Calculated properties

When the (201) surface of Ca6Cu2Sn7 (space group C2/m) is calculated with r²SCAN (remark: on (201), C next to Ca, H to Ca and Cu), the dissociation barrier of adsorbed CH₄ (r2SCAN) is 1.76 eV, the r²SCAN barrier height Eb for dissociative chemisorption of gaseous CH₄ is 1.538 eV and the r²SCAN transition state energy for dissociative chemisorption of CH₄ is 1.54 eV.
We ran r²SCAN on the (0001) surface of Dy2PdZn16 (space group R3m) (remark: on the DyZn3 side of (0001), C next to Dy, H to Dy and Zn) and found that its dissociation barrier of adsorbed CH₄ (r2SCAN) is 1.42 eV, its r²SCAN barrier height Eb for dissociative chemisorption of gaseous CH₄ is 1.245 eV and its r²SCAN transition state energy for dissociative chemisorption of CH₄ is 1.25 eV.
We ran r²SCAN on a (201̄) slab of Ga₂Ti₇O₆ (space group C2/m) (remark: on the O side of (20−1), next to Ti) and found that its dissociation barrier of adsorbed CH₄ (r2SCAN) is 0.58 eV, its r²SCAN barrier height Eb for dissociative chemisorption of gaseous CH₄ is 0.444 eV and its r²SCAN transition state energy for dissociative chemisorption of CH₄ is 0.44 eV.
When the (0001) surface of Y2Zn16In (space group R3m) is calculated with r²SCAN (remark: on the YZn3 side of (0001), C next to Y, H to Y and Zn), the dissociation barrier of adsorbed CH₄ (r2SCAN) is 1.37 eV, the r²SCAN barrier height Eb for dissociative chemisorption of gaseous CH₄ is 1.179 eV and the r²SCAN transition state energy for dissociative chemisorption of CH₄ is 1.18 eV.